Calculated properties

When an O atom (neighbours In at 2.16 Å (which has 5 O), In at 2.19 Å (5 O), In at 2.24 Å (5 O); 2.52 Å from the defect) at an O vacancy holding one H (charge -1; as H on metal; the missing O was bonded to 3 In; nearest metals In at 1.4 Å, In at 1.9 Å, In at 2.3 Å, In at 3.1 Å and In at 3.8 Å) in amorphous In<sub>2</sub>O<sub>3</sub> is calculated with DFT (r2SCAN) (remark: not checked against measurements; a learned potential made the glass; metals trap two of the electrons, and in HSE06 such forms are almost never as stable as charge +1; without the cell's charged background, about 0.2 eV higher per unit of positive charge; with the core hole its sign may differ), the initial-state O 1s core-level shift (CLS) from the mean O binding energy in the defect-free film is -0.85 eV and the initial-state O 1s core-level binding energy shift relative to the same atom in the defect-free structure is -0.74 eV. We ran DFT (r2SCAN) on an O atom (bonded to 1 Ga and 3 Zn; 3.66 Å from the defect) at an O vacancy holding one H (charge -1; as H on metal; the missing O was bonded to 4 Zn; nearest metals Zn at 1.6 Å, Zn at 1.8 Å, Zn at 1.9 Å, Zn at 2.1 Å and Zn at 2.9 Å) in amorphous oxide of Ga and Zn in the atomic ratio 1:2 (remark: not checked against measurements; a learned potential made the glass; it may ionize in a larger cell; metals trap two of the electrons, and in HSE06 such forms are almost never as stable as charge +1; without the cell's charged background, about 0.2 eV higher per unit of positive charge; with the core hole its sign may differ) and found that its initial-state O 1s core-level shift (CLS) from the mean O binding energy in the defect-free film is 0.37 eV and its initial-state O 1s core-level binding energy shift relative to the same atom in the defect-free structure is -0.09 eV. When an O atom (bonded to 2 In and 1 Zn; 2.70 Å from the defect) at an O vacancy holding one H (charge -1; as H on metal; the missing O was bonded to 2 In and 1 Ga; nearest metals Ga at 1.7 Å, In at 1.8 Å, In at 2.2 Å, Ga at 3.3 Å and Zn at 3.5 Å) in amorphous InGaZnO<sub>4</sub> generated with a cooling rate of 3 K/ps is calculated with DFT (r2SCAN) (remark: not checked against measurements; a learned potential made the glass; it may ionize in a larger cell; metals trap two of the electrons, and in HSE06 such forms are almost never as stable as charge +1; without the cell's charged background, about 0.2 eV higher per unit of positive charge; with the core hole its sign may differ), the initial-state O 1s core-level shift (CLS) from the mean O binding energy in the defect-free film is -0.70 eV and the initial-state O 1s core-level binding energy shift relative to the same atom in the defect-free structure is -0.25 eV. When an O atom (bonded to 1 In and 2 Ga; 2.70 Å from the defect) at an O vacancy (charge 0; the missing O was bonded to 4 Ga; nearest metals Ga at 1.8 Å, Ga at 2.1 Å, Ga at 2.3 Å, Ga at 2.3 Å and Ga at 3.2 Å) in amorphous In-Ga oxide (In:Ga = 1:2) is calculated with DFT (r2SCAN) (remark: not checked against measurements; a learned potential made the glass; with the core hole its sign may differ), the initial-state O 1s core-level shift (CLS) from the mean O binding energy in the defect-free film is 0.05 eV and the initial-state O 1s core-level binding energy shift relative to the same atom in the defect-free structure is -0.34 eV. When an O atom (bonded to 1 In and 2 Ga; 3.23 Å from the defect) at an O vacancy (charge +2; the missing O was bonded to 1 In and 2 Ga; nearest metals Ga at 2.1 Å, Ga at 2.3 Å, Ga at 2.5 Å, In at 2.9 Å and Ga at 2.9 Å) in amorphous indium gallium zinc oxide with an atomic ratio of In:Ga:Zn = 1:4:1 is calculated with DFT (r2SCAN) (remark: not checked against measurements; a learned potential made the glass; without the cell's charged background, about 0.2 eV higher per unit of positive charge; with the core hole its sign may differ), the initial-state O 1s core-level shift (CLS) from the mean O binding energy in the defect-free film is 0.30 eV and the initial-state O 1s core-level binding energy shift relative to the same atom in the defect-free structure is -0.16 eV. We ran DFT (r2SCAN) on an O atom (neighbours Zn at 2.02 Å (which has 5 O), Zn at 2.05 Å (5 O), In at 2.20 Å (6 O), In at 2.26 Å (5 O)) in amorphous oxide of In and Zn in the atomic ratio 1:5 (defect-free, melt-quenched sample 2) (remark: not checked against measurements; a learned potential made the glass) and found that its initial-state O 1s core-level shift (CLS) from the mean O binding energy in the defect-free film is -0.13 eV. We ran DFT (r2SCAN) on an O atom (neighbours Zn at 1.92 Å (which has 4 O), Zn at 1.97 Å (4 O), Zn at 2.01 Å (4 O), In at 2.29 Å (6 O)) in amorphous indium gallium zinc oxide with an atomic ratio of In:Ga:Zn = 1:1:2 (defect-free, melt-quenched sample 6) (remark: not checked against measurements; a learned potential made the glass) and found that its initial-state O 1s core-level shift (CLS) from the mean O binding energy in the defect-free film is -0.08 eV. We ran DFT (r2SCAN) on an O atom (bonded to 1 In, 2 Ga and 1 Zn; 3.39 Å from the defect) at an O vacancy holding one H (charge -1; as H on metal; the missing O was bonded to 1 In, 2 Ga and 1 Zn; nearest metals Ga at 1.6 Å, In at 1.8 Å, Ga at 2.1 Å, Zn at 2.6 Å and Zn at 3.6 Å) in amorphous indium gallium zinc oxide with an atomic ratio of In:Ga:Zn = 1:2:1 (remark: not checked against measurements; a learned potential made the glass; metals trap two of the electrons, and in HSE06 such forms are almost never as stable as charge +1; without the cell's charged background, about 0.2 eV higher per unit of positive charge; with the core hole its sign may differ) and found that its initial-state O 1s core-level shift (CLS) from the mean O binding energy in the defect-free film is 0.10 eV and its initial-state O 1s core-level binding energy shift relative to the same atom in the defect-free structure is -0.32 eV. When an O atom (bonded to 2 In, 1 Ga and 1 Zn; 2.87 Å from the defect) at an O vacancy holding one H (charge +1; as H on metal; the missing O was bonded to 3 In; nearest metals In at 2.0 Å, In at 2.0 Å, In at 2.2 Å, Ga at 3.5 Å and Zn at 3.7 Å) in amorphous indium gallium zinc oxide with an atomic ratio of In:Ga:Zn = 3:1:2 is calculated with DFT (r2SCAN) (remark: not checked against measurements; a learned potential made the glass; without the cell's charged background, about 0.2 eV higher per unit of positive charge; with the core hole its sign may differ), the initial-state O 1s core-level shift (CLS) from the mean O binding energy in the defect-free film is 0.32 eV and the initial-state O 1s core-level binding energy shift relative to the same atom in the defect-free structure is 0.22 eV. We ran DFT (r2SCAN) on an O atom (bonded to 2 In and 1 Zn; to 3 In and 1 Zn without the defect; 3.00 Å from the defect) at an O vacancy holding one H (charge +1; as H on metal; the missing O was bonded to 3 In and 1 Zn; nearest metals Zn at 1.8 Å, In at 2.1 Å, In at 2.3 Å, In at 2.6 Å and In at 3.4 Å) in amorphous oxide of In and Zn in the atomic ratio 2:1 (remark: not checked against measurements; a learned potential made the glass; without the cell's charged background, about 0.2 eV higher per unit of positive charge; with the core hole its sign may differ) and found that its initial-state O 1s core-level shift (CLS) from the mean O binding energy in the defect-free film is -0.35 eV and its initial-state O 1s core-level binding energy shift relative to the same atom in the defect-free structure is -0.11 eV. When an O atom (bonded to 2 In and 1 Ga; 3.98 Å from the defect) at an O vacancy (charge 0; the missing O was bonded to 1 In and 2 Ga; nearest metals Ga at 2.0 Å, In at 2.0 Å, Ga at 2.7 Å, Ga at 3.2 Å and In at 3.5 Å) in amorphous oxide of In and Ga in the atomic ratio 3:1 is calculated with DFT (r2SCAN) (remark: not checked against measurements; a learned potential made the glass; with the core hole its sign may differ), the initial-state O 1s core-level shift (CLS) from the mean O binding energy in the defect-free film is -0.38 eV and the initial-state O 1s core-level binding energy shift relative to the same atom in the defect-free structure is -0.07 eV. We ran DFT (r2SCAN) on an O atom (bonded to 1 In, 1 Ga and 2 Zn; 3.01 Å from the defect) at interstitial H (charge -1; as H on metal; nearest metals Zn at 1.6 Å, In at 1.9 Å, In at 3.0 Å, Zn at 3.3 Å and Zn at 3.3 Å) in amorphous indium gallium zinc oxide with an atomic ratio of In:Ga:Zn = 2:2:1 (remark: not checked against measurements; a learned potential made the glass; usually not the lowest form at this charge; includes a lasting rearrangement of the glass; without the cell's charged background, about 0.2 eV higher per unit of positive charge; with the core hole its sign may differ) and found that its initial-state O 1s core-level shift (CLS) from the mean O binding energy in the defect-free film is 0.70 eV and its initial-state O 1s core-level binding energy shift relative to the same atom in the defect-free structure is 0.04 eV.